Formula	Space group	measured	Theory	Result
Lu6C2O2N	#12	-	DFT (r2SCAN)	volume 15 Å³/atom
DyLuZn2Ga2	#156	-	DFT (r2SCAN)	volume 19 Å³/atom
NiPtS2	Pmna	-	TASK	calculated band gap 0.3 eV
WO3 (tungsten trioxide)	#173	WO3 (P21/c): formation enthalpy = -201.45 kcal/mol (298 K, yellow form)	DFT (r2SCAN)	formation energy -2.3 eV/atom